Calculated properties

BaCaZn, (100) film, about 14 Å thick (on the ordered crystal's own axes) by HISS+SOC => computed energy gap 0.00 eV
trigonal iridium bismuth oxide Ir$_{2}$BiO$_{6}$ (space group P$\bar{3}$1m, #162) by SevenNet-0 (machine-learned potential) (remark: not the ground state) => cell volume per atom 12.9 Å^3/atom
cubic MgZrPtPd intermetallic (space group F$\bar{4}$3m, #216) by HSE06 hybrid DFT => computed energy gap 0.00 eV
hexagonal CrSi$_{2}$, substitutional Y impurity at the Cr site, x_Y = 11.1% by PBE0 (remark: doubtful) => computed gap between the highest occupied and lowest unoccupied levels 0.000 eV, total spin moment m$_{s}$ of the cell 0.500 μ_B, highest spin moment of any atom 1.448 μ_B
orthorhombic Rh$_{2}$Sn intermetallic (space group Pnma, #62), (110) slab, 10.0 Å thick by r2SCAN meta-GGA => WF 4.45 eV
monoclinic KBPO$_{4}$F (space group Cc, #9), neutral P vacancy defect, 48-atom supercell by GW (G0W0@r2SCAN) (remark: doubtful) => computed largest gap near E$_{F}$ 4.265 eV
orthorhombic Y$_{4}$CBiSb (space group Cmcm, #63) by MACE-MPA-0 (machine-learned potential) => cell volume per atom 26.2 Å^3/atom
Zr6CN (space group P-31c), neutral N interstitial, 32-atom cell, from the pure elements by r2SCAN meta-GGA => formation energy E$_{f}$ -3.84 eV